At the r2SCAN level, Y2PtB10 (No. 55) shows a perceptual lightness L* of 68, a CIELAB a* of -2, a b* (CIELAB color) of 2 and a CIELAB chroma C* of 3.

At the r2SCAN level, YPtSn3 (No. 107) shows a perceptual lightness L* of 83, a CIELAB a* of -1, a b* (CIELAB color) of 3 and a CIELAB chroma C* of 3.

At the r2SCAN level, Ca4RhIr (C2/c) shows a perceptual lightness L* of 74, a CIELAB a* of 2, a b* (CIELAB color) of 3 and a CIELAB chroma C* of 4.

At the r2SCAN level, Sr3Mg3Sn8 (No. 71) shows a perceptual lightness L* of 83, a CIELAB a* of -1, a b* (CIELAB color) of 1 and a CIELAB chroma C* of 1.

At the r2SCAN level, ZrTiCS (P-6m2) shows a perceptual lightness L* of 72, a CIELAB a* of 0.00, a b* (CIELAB color) of 12 and a CIELAB chroma C* of 12.

At the r2SCAN level, Zr6AlSn2 (No. 189) shows a perceptual lightness L* of 73, a CIELAB a* of 7, a b* (CIELAB color) of 1 and a CIELAB chroma C* of 8.

At the r2SCAN level, SrRhZn3 (No. 129) shows a perceptual lightness L* of 82, a CIELAB a* of -2, a b* (CIELAB color) of 10 and a CIELAB chroma C* of 10.

At the r2SCAN level, Ca3Cu2Ge4 (C2/m) shows a perceptual lightness L* of 71, a CIELAB a* of -3, a b* (CIELAB color) of -4 and a CIELAB chroma C* of 5.

At the r2SCAN level, Mg5Ag5Ga2 (No. 12) shows a perceptual lightness L* of 89, a CIELAB a* of 0.00, a b* (CIELAB color) of -1 and a CIELAB chroma C* of 1.

At the r2SCAN level, MgPd4Sn3 (No. 139) shows a perceptual lightness L* of 80, a CIELAB a* of 2, a b* (CIELAB color) of 8 and a CIELAB chroma C* of 9.

According to r2SCAN, LaPtZn (No. 187) has a perceptual lightness L* of 77, a CIELAB a* of 9, a b* (CIELAB color) of 5 and a CIELAB chroma C* of 11.

According to r2SCAN, LaIrIn4Ga (No. 123) has a perceptual lightness L* of 82, a CIELAB a* of 0.00, a b* (CIELAB color) of 5 and a CIELAB chroma C* of 5.

According to r2SCAN, Y2ScZrO (P4/mmm) has a perceptual lightness L* of 75, a CIELAB a* of 3, a b* (CIELAB color) of 3 and a CIELAB chroma C* of 4.

At the r2SCAN level, Ca2AlSi2 (No. 127) shows a perceptual lightness L* of 74, a CIELAB a* of -6, a b* (CIELAB color) of -2 and a CIELAB chroma C* of 7.

At the r2SCAN level, Ni6PtSb (No. 187) shows a perceptual lightness L* of 84, a CIELAB a* of 0.00, a b* (CIELAB color) of 7 and a CIELAB chroma C* of 7.

According to r2SCAN, EuAuIn2 (Cmcm) has a perceptual lightness L* of 80, a CIELAB a* of -1, a b* (CIELAB color) of -1 and a CIELAB chroma C* of 1.